Computed values

crystal & case & method & remark & result \\
\hline
InGaZnO$_{4}$ (amorphous) & metal atom (of those within 4 Å) whose 1s level changes most at an O vacancy (charge +2) & HSE06 ΔSCF on r2SCAN geometries & not checked against measurements; a learned potential made the glass; without the cell's charged background, about 0.2 eV higher per unit of positive charge; some sites include a lasting rearrangement of the glass & mean Zn 2p core-level binding-energy shift over the 20 sites bonded to 4 O (relative to the Zn mean in the defect-free film) 0.39 eV \\
amorphous InZnO_x (In/Zn = 1/3) & Zn atom (neighbours O at 1.79, 1.92 and 1.98 Å; nearest metal Zn at 2.58 Å; 2.53 Å from the defect) at an O vacancy (charge +2; the missing O was bonded to 4 Zn; nearest metals Zn at 2.4 Å, Zn at 2.5 Å, Zn at 2.5 Å, Zn at 2.6 Å and Zn at 2.8 Å) & HSE06 ΔSCF on r2SCAN geometries & not checked against measurements; a learned potential made the glass; without the cell's charged background, about 0.2 eV higher per unit of positive charge & Zn 2p core-level shift (CLS) from the mean Zn binding energy in the pristine film 0.57 eV \\
amorphous In-Ga-Zn-O (In:Ga:Zn = 1:2:1) & Zn atom (neighbours O at 1.87, 1.92, 2.08 and 2.44 Å; nearest metal Ga at 3.10 Å; 2.49 Å from the defect) at an O vacancy (charge +2; the missing O was bonded to 1 In, 2 Ga and 1 Zn; nearest metals Ga at 2.4 Å, Zn at 2.5 Å, In at 2.5 Å, Ga at 2.8 Å and Ga at 3.6 Å) & HSE06 ΔSCF on r2SCAN geometries & not checked against measurements; a learned potential made the glass; without the cell's charged background, about 0.2 eV higher per unit of positive charge & Zn 2p core-level shift (CLS) from the mean Zn binding energy in the pristine film 0.76 eV \\